First-principles data

MoSe2 (molybdenum diselenide) (space group No. 205) | DFT-r2SCAN | near-Fermi-level density of states (DOS, window half-width ≈ 0.4 eV) 0.128 states/eV per atom | DOS spin polarization near E_F -60.06 % | largest local spin magnetic moment μ_spin 2.055 μ_B
ordered In0.5Ga0.5S (space group No. 11), (100) face, 12.7 Å film | r²SCAN+D3(BJ)-ATM | surface energy 0.17 J/m2
SrAu2Sn2 (space group No. 11) | DFT-PBEsol | calculated band-gap energy 0.00 eV
Ti3FePd12 (space group No. 187) | DFT-r2SCAN | largest local spin magnetic moment μ_spin 3.604 μ_B
Sc3GaO6 (space group No. 36), neutral V_Ga, 40-atom cell, from the pure elements | DFT-HSE06 | formation energy E_f 8.88 eV
LuSn2 (space group Cmcm), (001) surface, 8.5 Å film | DFT-PBEsol | surface energy 1.01 J/m2
Pt2ZnGa2 (space group No. 164), Cu_Zn, 1 in 6 | DFT-PBEsol | substitutional energy 0.67 eV
AlB3PAs3 (space group No. 6), neutral As_P, 32-atom cell | DFT-r2SCAN | near-Fermi-level density of states (DOS, window half-width ≈ 0.4 eV) 0.024 states/eV per atom
La6PAs5 (space group No. 12), (010) face, 6.5 Å film | DFT-HSE06 | near-Fermi-level density of states (DOS, window half-width ≈ 0.2 eV) 0.351 states/eV per atom
CaFeOSe (space group No. 62), neutral V_Ca, 32-atom cell | DFT-PBEsol (remark: doubtful) | total spin magnetic moment of the cell 0.255 μ_B | largest local spin magnetic moment μ_spin 3.018 μ_B
BaMgAu2Zn (space group No. 119), (100) face, 6.5 Å film | HISS | near-Fermi-level density of states (DOS, window half-width ≈ 0.2 eV) 0.360 states/eV per atom
MoSi2-type Ti2Pd, Sb_Pd, 1 in 9 | DFT-r2SCAN | lattice parameter a 3.141 Å | cell length c 9.870 Å | average bond length at the dopant site (8 nearest neighbors) 2.792 Å | change in average atomic volume 1.901 %
YRuSn2 (space group No. 63), (001) face, 11.0 Å film | DFT-r2SCAN | average nearest-neighbor distance ⟨d_NN⟩ 2.755 Å | slab thickness d between the centres of the outermost atoms 10.36 Å | minimum nearest-neighbour distance 2.637 Å
Ti3Al (trititanium aluminide) (space group No. 194), Au_Ti, 1 in 18 | DFT-PBEsol | calculated energy gap between occupied and unoccupied states 0.000 eV
Cd3Zn3S4Te2 (space group P3m1), Sb substituting for Te (site 2 of 2), 1 in 8 | DSH | calculated energy gap between occupied and unoccupied states 0.000 eV
Ga3AlNP3 (space group P3m1), neutral Ga interstitial, 32-atom cell, from the pure elements | SevenNet-0 (machine-learned potential) | formation energy E_f 0.59 eV